First-principles data

amorphous GeS2, reaction S-S + NH3 → S-NH2 + H-S of one molecule with one S-S bond, at one 2.05 Å bond picked for a low transition state and for a low product, with the attacked S bonded to 1 S and 1 Ge, and the leaving S to 1 S and 1 Ge at an angle of 104° to the bond, with the molecule beside it, before it reacts | r2SCAN+rVV10 (remark: a learned potential made the glass; other bonds change too) | Bader charge on the attacked S atom: -0.33 e | Bader charge q(S) of the leaving atom: -0.34 e | net Bader charge on the reacting molecule's N: -1.31 e | net atomic charge of the transferred H from Bader analysis: 0.48 e